Calculated properties

We ran r2SCAN+rVV10 on C8H12N6O4 (P2_1/c, No. 14) and found that its m* of holes at 11° from the a-axis is 11 m0, its hole mass along the b-axis is 16 m0 and its hole effective mass at 11° from the normal to the ab plane is 20 m0.

When NaFeBr3 (Ama2) is calculated with r2SCAN+U+rVV10, the electron effective mass along a is 12 m0 and the electron effective mass along the b axis is 26 m0.

When CsYHgSe3 (Cmcm) is measured, the density is 5.954 g/cm³ (orthorhombic, calculated from X-ray cell). We ran r2SCAN+rVV10 on CsYHgSe3 (Cmcm, No. 63) and found that its E_hull is 0.0 meV/atom, its cohesion energy is 3.79 eV per atom, its mass per unit volume is 5.91 g/cc and its formation enthalpy with spin-orbit coupling is -1.473 eV per atom.

When Ti5Co4Ga (P4/mmm, No. 123) is calculated with r2SCAN meta-GGA, the unscreened plasma frequency is 2.74 eV, the rms Fermi velocity ⟨v_F²⟩^(1/2) is 2.92 ×10⁵ m/s, the product of electrical resistivity ρ and carrier mean free path λ is 21.0 ×10⁻¹⁶ Ω m², the smallest principal plasma frequency is 1.89 eV, the highest plasma frequency ωp in any direction is 3.08 eV and the ρ0λ along the best axis is 17.1 ×10⁻¹⁶ Ω m².

We ran r2SCAN meta-GGA on ScTiB4 (P6/mmm, No. 191) and found that its density of states at the Fermi level is 0.24 per eV per atom.

We ran r2SCAN+rVV10 on C12H20N10O6Zn (P-1, No. 2) and found that its electron effective mass along a direction 10° from [100] is 12 m0 and its electron effective mass at 21° from [011] is 14 m0.

When Nb2CoIrSn2 (Pm) is calculated with r2SCAN meta-GGA, the Sn 5s electron count per atom (filled states) is 1.3, the centre of gravity of the occupied Sn 5s states with respect to the top of the valence band is -7.77 eV, the Sn 5p electron count per atom (filled states) is 2.9 and the centre of gravity of the occupied Sn 5p states with respect to the top of the valence band is -2.75 eV.

We ran r2SCAN meta-GGA on In3S4 (Fd-3m) (remark: metallic, and in good metals electrons carry most of the heat) and found that its κe (Wiedemann–Franz, 300 K) is 5.0 W/m-K, its K/μ is 5.44, its speed of sound (longitudinal) is 4.05 km s⁻¹, its transverse wave speed cT is 1.56 km s⁻¹, its average sound velocity is 1.77 km s⁻¹, its Debye temp. is 182 K and its minimum lattice thermal conductivity is 0.48 W/m-K.